formula & symmetry & case & method & result \\
\hline
La$_3$CoAl$_3$Sn$_2$ (10$\bar{1}$0) surface & P$\bar{6}$2m, #189 & 19.2 Å thick film & DFT (r2SCAN) & surface energy σ 0.9 J m⁻² \\
TaW$_2$Mo (110) surface & P4mm, #99 & 9.0 Å thick film & DFT (r2SCAN) & average distance from each atom to its closest neighbor 2.682 Å; film thickness measured between the outermost atomic centers 6.714 Å; minimum distance between any two atoms 2.644 Å \\